Simulation summary

r2SCAN meta-GGA run on hexagonal K6AsBi (space group No. 187), -0.5% biaxial strain in the (10-10) plane finished: strain energy = 0.199 meV per atom, mean biaxial stress (tension positive) = -0.132 GPa
MACE-MPA-0 (machine-learned potential) run on trigonal Hf2Zr2CN3 (space group No. 156), +1.5% biaxial strain in the (0001) plane finished: strain energy = 9.666 meV per atom, mean biaxial stress (tension positive) = 8.289 GPa
PET-OMAD-S (machine-learned potential) run on tetragonal Nb8Au (space group No. 139), +1% biaxial strain in the (001) plane finished: strain energy = 1.749 meV per atom, mean biaxial stress (tension positive) = 1.587 GPa
DFT (PBEsol) run on tetragonal YSc2Pd3 (space group No. 123), -0.8% biaxial strain in the (001) plane (remark: doubtful) finished: strain energy = 1.512 meV per atom